First-principles data

optB88-vdW predicts that triclinic InAlGaAs2Sb (P1, triclinic) (remark: doubtful: it includes the strain energy of another functional's geometry) has an energy of mixing from InAl2As2Sb and InGa2As2Sb in the Cm structure of 2.024 meV/atom.